Simulation summary

| Formula | Symmetry | Case | Theory | Remark | Result |
|---|---|---|---|---|---|
| Si | - | point defect La(Si) | DD-RSH-CAM | - | d_NN(La–Si) at q = +1 2.80 Å; distance of the La atom from the lattice site, charge +1 1.14 Å; d_NN(La–Si) at q = 0 2.89 Å; distance of the La atom from the lattice site, charge 0 1.14 Å; d_NN(La–Si) at q = -1 2.83 Å; distance of the La atom from the lattice site, charge -1 1.16 Å |
| the gas-phase dissociation W(CO)(NH3) → W(CO) + NH3 | - | - | PBE0-D3(BJ)//ωB97X-D3(BJ) | not checked against measurements; a ground state's spin is unsure | 0 K bond dissociation energy 1.21 eV |
| O2 on Se's site in free-standing monolayer PdSe2 (pentagonal) | - | - | rev-vdW-DF2 | the same atoms are lower as another defect; such values missed their lab check | (+1/0) charge transition level above the VBM -0.60 eV; donor ionization energy (+1/0) 1.99 eV; vacuum-referenced (+1/0) charge transition level -6.20 eV |
| transition state of the gas-phase reaction CoCp(CO)2 + Si(OH)(NH2)3 → Co(OSi(NH2)3)(CO)2 + CpH | - | triplet path; second reactant: a molecular model of a silanol on nitride; surface modeled: silicon nitride | ωB97X-D3(BJ) | another of the model's groups binds in the highest saddle, which may lie too low | magnitude of the imaginary wavenumber 1147 cm^-1; Co–N bond length (additional bond between the reactants) 2.27 Å; Mayer bond order of the additional Co–N bond between the two reactants 0.29; Hirshfeld group charge Q of the atoms originating from the first reactant 0.00 e; net spin population (α − β) on the first reactant moiety 1.90 |
| Zn(iPr-amd)(C2H5) adsorbed on Co(0001) | - | iPr-amd: N,N'-diisopropylacetamidinate | RPBE//rev-vdW-DF2 | the same calculation in rev-vdW-DF2 missed its lab check | adsorbate binding energy (negative = attractive) 0.42 eV; E_f (vs. Zn(s), CH4(g), NH3(g), H2(g)) 10.81 eV |
| amorphous Si3N4 with 4.3 NH2 and 4.3 NH per nm² | - | H2 adsorbed on a full inhibitor layer of acetylacetone (enol) (bound by Hacac + NH2* → C5H7O2* + NH3; 3.4 per nm²), 1.16 nm² cell | HSE06-D3(BJ)//r2SCAN+rVV10 | r2SCAN+rVV10 missed its lab check on layers' densities and losses; one patch of a glass that a learned potential made; the slab has a lower form | molecular ΔE_ads (negative for binding) -0.09 eV |
| the reaction CH* → C* + H* on Mo(110) precovered with 10.7 O per nm² | - | 1.12 nm² cell | rev-vdW-DF2 | the layer has a lower arrangement that the search missed; the layer rearranges into a higher form than its reference, and a lower one may exist | C-H bond length in the transition state (breaking bond) 1.48 Å; ν‡ (magnitude of the imaginary frequency, fixed slab) 804 cm^-1; net Bader charge on the adsorbate in the activated complex -1.34 e; ZPE correction to E_a,fwd -0.12 eV |
| asymmetric 74° grain boundary (-2 -8 5)/(6 -2 9) in L10 TiAl | - | - | LAK + Landauer transport | the same calculation in r2SCAN missed its lab check on pure metals' clean boundaries; a lower structure may exist; a form of nearly equal energy has another resistance; without spin, though a magnetic state lies lower | RA product 1.38 fΩ m²; mean probability of electron backscattering into the (-2 -8 5) grain for incidence from that grain 54.0 %; mean probability of electron backscattering into the (6 -2 9) grain for incidence from that grain 52.6 %; Landauer conductance divided by cross-sectional area 0.3869 ×10¹⁵ S/m² |
| a-InGaZnO4 with 6.9 OH/nm² | - | reaction O-AlMe2* + H2O → O-AlMe(OH)* + CH4 (co-reactant's ligand exchange; following O-H* + AlMe3 → O-AlMe2* + CH4; the grafted Al is bonded to one O and one OH of the surface), A = 1.16 nm² per surface cell | r2SCAN+rVV10 | this method missed its lab check on barriers; one patch of a glass that a learned potential made; other bonds change too; the barrier may be largely the molecule's release from another site | activation barrier relative to the adsorbed state 0.81 eV; E_TS relative to separated reactants -0.12 eV; E_b,rev referenced to the adsorbed products 0.96 eV |
| free-standing HfO2 slab (parent phase: monoclinic P21/c, orientation: (001), cation layers: 6) | - | 26 Å² surface cell, 2 H2O added to each of the top and bottom faces | one-shot HSE06 on r2SCAN+rVV10 orbitals and geometries | not checked against measurements; sensitive to the arrangement of H; the k-mesh can miss a band edge | ionization energy averaged over both surfaces 7.08 eV; electron affinity referenced to the mean vacuum level of the two surfaces 1.23 eV; calculated bandgap (counting any surface states) 5.86 eV |
| ScAl | Pm-3m, cubic | hydrogen trapped by the aluminum vacancy, hydrogen with 1 Al and 4 Sc in its coordination shell | r²SCAN | - | q_Bader(H) -0.90 e; QTAIM atomic basin volume of H 9.3 Å3 |
| Ce-doped monoclinic ZrO2 (space group P21/c), 6.25% of cation sites, with the dopants filling adjacent cation planes one after another normal to the b axis of the polar phase | - | fully relaxed Zr30Ce2O64 supercell | GGA-PBEsol | - | shortest pseudocubic lattice parameter 5.157 Å; b_pc (a_pc ≤ b_pc ≤ c_pc) 5.229 Å; longest cell edge in the pseudocubic setting 5.315 Å |
| amorphous SiO2 with one OH group to six Si (modelled as Si36O75H6) | - | reaction Si-OH + H2O → Si-OH + H2O of one molecule with one Si-OH bond, at one 1.62 Å bond picked as typical, with the attacked Si bonded to 4 O, and the leaving O to 1 H and 1 Si at an angle of 118° to the bond | r2SCAN+rVV10 | this method missed its lab check on reaction energies; the glass is a bond-switching model; an exchange, so it measures only a rearrangement of the glass | net reaction energy (zero at infinitely separated molecule and glass, byproduct evolved as free gas, exothermic negative) 0.00 eV |
| amorphous In2O3 | - | O atom (bonded to 3 In; 3.09 Å from the defect) at an O vacancy holding two H (charge 0; as two H on metals; the missing O was bonded to 4 In; nearest metals In at 2.0 Å, In at 2.1 Å, In at 2.9 Å, In at 3.2 Å and In at 3.6 Å) | HSE06 on r2SCAN geometries | such values missed their lab check; a learned potential made the glass; the structure isn't a minimum in HSE06 | C_Q(¹⁷O) 5.47 MHz |
| gaseous GeH2(OMe)2⁻ | - | doublet, anion of: dimethoxygermane | ωB97X-D3(BJ) | the ion is at best metastable | minimum Ge–H distance between central atom and ligand 1.558 Å; max. central atom-ligand distance d(Ge-H) 1.583 Å; Ge(center)–O(ligand) distance 1.954 Å; ∠H–Ge–H 112 deg; H-Ge-O bond angle (min.) 91 deg; widest H–Ge–O angle 94 deg |
| bilayer of α-In2Se3 (fourfold side down) on α-In2Se3 (fourfold side up) in AcBbA AbBcA stacking | - | 4 GPa pressure applied perpendicular to the layers, first letter is the lowest site, anion sites in capitals | DFT-LDA | not checked against measurements; a layer's own planes slip at some shifts, so it may keep its form only by symmetry | energy (enthalpy) relative to AcBbA BcCaB stacking 359.60 meV per unit cell; perpendicular distance between facing atomic planes of neighbouring layers 3.282 Å |
| free pair of neutral antimony and iridium atoms | - | lowest electronic state found, classical scattering, repulsive part of the potential, Ir projectile on a stationary Sb target, lab-frame energy | scalar-relativistic r2SCAN | not checked against measurements | stopping cross section due to elastic nuclear collisions at 258 eV 692 eV Å²; stopping cross section due to elastic nuclear collisions at 774 eV 1380 eV Å²; stopping cross section due to elastic nuclear collisions at 2579 eV 2650 eV Å²; stopping cross section due to elastic nuclear collisions at 7736 eV 4480 eV Å² |
| OSG (SiCOH) with two methyl groups per three Si atoms (modeled as Si27C18O45H54) | - | one H2 molecule | r2SCAN on r2SCAN+rVV10 geometries | not checked against measurements; the glass is a bond-switching model | insertion energy at the most favorable site (from the gas phase, negative when bound, median across 5 cells) -0.03 eV |
| substitutional Mo on the Ta site in amorphous Ta50Si20N30 | - | mean value over the sites sampled | PBEsol on r2SCAN geometries | not checked against measurements; a learned potential made the glass; the electronic state varies in some hops; sites were chosen for an easy hop of the host's atom | ΔE‡ for the hop into a neighboring Ta vacancy 1.83 eV; difference in vacancy-mediated diffusion activation energy from Ta self-diffusion, taken as barrier difference less vacancy binding energy 0.01 eV |
| gaseous 2,3-dimethyl-1,3-butadiene (dmbd) | - | C atom (bonded to 3 C; one of 2 alike), in the isolated-molecule limit | r2SCAN ΔSCF on r2SCAN+rVV10 geometries | - | binding energy E_b of the carbon 1s level with respect to the vacuum level on a scale anchored to one measured peak 290.65 eV; C 1s BE shift from C with 4 bonded H neighbors in CH4 vapor -0.19 eV; C 1s XPS shift due to initial-state effects, relative to C with 4 bonded H neighbors in CH4 vapor 0.99 eV; final-state term of ΔBE(C 1s) vs. gas-phase CH4 (reference C bonded to 4 H) -1.18 eV |
| 4-layer WS2 with AbA CaC AbA BaB stacking | - | stacking written from the bottom layer up, anion sites capitalized | HSE06 on r2SCAN+rVV10 geometries | not checked against measurements | mean electrostatic potential at the atomic positions in layer 2 referenced to that in layer 1 (bottom layer counted first) 54.1 mV; mean electrostatic potential at the atomic positions in layer 3 referenced to that in layer 2 (bottom layer counted first) -49.2 mV; mean electrostatic potential at the atomic positions in layer 4 referenced to that in layer 3 (bottom layer counted first) -6.6 mV |
| bare Rh(111) surface | - | surface Rh atom (bonded to 9 Rh, and to O of the adsorbate; 0.1 Å above the adsorbate-free surface's top heavy atom; one of 3 alike) beside intact adsorbed O3, surface concentration Γ = 1.01 nm⁻² | RPBE ΔSCF on r2SCAN+rVV10 geometries | at best metastable, as a reacted form is lower | Rh 3d5/2 BE (vs. E_F, one-point calibration to experiment) 307.26 eV; XPS chemical shift of Rh 3d5/2 from the substrate component 0.04 eV |
| gas-phase reaction LaCp2Me → LaCp2 + Me | - | - | PBE0-D3(BJ) | - | La-C bond distance to the departing ligand in the reactant complex 2.487 Å; total bond order to the leaving ligand (Wiberg-Mayer analysis) 0.83; inverse compliance constant of the breaking bond 111 N/m; total Bader charge of the departing ligand in the reactant complex -0.63 e; D_e to unrelaxed fragments 304 kJ/mol |
| gaseous Co(CO)(NO)(PF3)⁻ | - | doublet, anion of: carbonyl(nitrosyl)(trifluorophosphine)cobalt | ωB97X-D3(BJ) | - | E_ZPE 0.684 eV |
| CsCl-type LuPd | Pm-3m | r2SCAN structure | HSE06 + Boltzmann transport with a constant mean free path | not checked against measurements | orbital magnetoresistance with the field perpendicular to the current (three-axis average, field × mean free path = 100 T nm) 0.52 %; orbital magnetoresistance with the field perpendicular to the current (three-axis average, field × mean free path = 1000 T nm) 14 %; orbital Δρ_∥/ρ_0 averaged over three axes at Bℓ = 100 T·nm 0.43 %; orbital Δρ_∥/ρ_0 averaged over three axes at Bℓ = 1000 T·nm 9.6 % |
| gaseous InOF⁺ | - | doublet, cation of: fluorooxoindium | ωB97X-D3(BJ) | - | In–O distance 1.927 Å; In–F distance 1.849 Å; ∠F–In–O 180 deg |
| the gas-phase ion-pair formation e⁻ + BBr3(py) → BBr3⁻ + pyridine⁺ + e⁻ | - | py: pyridine | PBE0-D3(BJ)//ωB97X-D3(BJ) | not checked against measurements | thermodynamic energy threshold E_thr at 0 K 9.26 eV |
| tetragonal (P42/nmc) ZrO2 with Ce on 12.5% of the cation sites, with the dopants filling adjacent cation planes in turn, normal to the polar phase's b axis | - | stress-free, Zr28Ce4O64 cell | HSE | not checked against measurements | average ion-clamped dielectric constant ε_∞ 4.86 |
| hydrogenated amorphous silicon carbide (SiC:H) with 42% H (modelled as Si40C44H60) | - | one H2O molecule, at one cell's bottleneck, in a ring of 9 Si and 9 C atoms, centred 1.53 Å from the nearest atom of the undisturbed glass, closest contact H to H 1.79 Å, at the transition state | r2SCAN+rVV10 | the glass is a bond-switching model | 7th highest guest harmonic frequency in the frozen-host approximation 310 cm^-1; 8th highest guest harmonic frequency in the frozen-host approximation 250 cm^-1 |
| the first transition state in the aqueous cleavage of the Hf-O bond of Hf(OH)3-OY(OH)2(H2O) (a cluster model of doped or mixed HfO2) by HF with H3O⁺ | - | 3 further explicit waters, etchant at 1 mol/L, its parts already together, a path on which the metal first binds the new group; at this point: Hf-F forms | ωB97M-V/SMD//B3LYP-D4 | - | Hf-O Wiberg bond order (bond to the leaving group) 0.59; q_IAO(central Hf) 1.82 e; charge of the departing O atom in the intrinsic atomic orbital basis -0.81 e; bond order (Wiberg) of the nascent Hf–F bond 0.07 |
| intermediate of the gas-phase ligand exchange Ru(C2H5)Cp(CO)2 + Al(CH3)3 → Ru(CH3)Cp(CO)2 + Al(C2H5)(CH3)2 | - | singlet, with both the reactant and the product bonds | ωB97X-D3(BJ) | - | r_Al–C (bond formed during the reaction) 2.30 Å; Mayer bond order of the Al–C bond formed in the reaction 0.32 |
| amorphous SiO2 with a surface OH density of 4.1 nm⁻² | - | band of the rock of CH3 bonded to N (mixed with the rock of CH3 bonded to C; the lower in wavenumber of 2 such; 4 modes per cell) at the reacting site after the step O-H* + O-Hf(NEtMe)3* → (O)2Hf(NEtMe)2* + HNEtMe (earlier: Hf(NEtMe)4 binds at O-H and loses NEtMe as HNEtMe), in-plane cell area of 1.5 nm² | r2SCAN+rVV10 | such values missed their lab check in r2SCAN+rVV10; one small patch, and a learned potential made the glass; the product may have lower forms | ν̃_harm of the band's lowest-wavenumber component 1096 cm^-1; highest harmonic frequency in the band 1122 cm^-1 |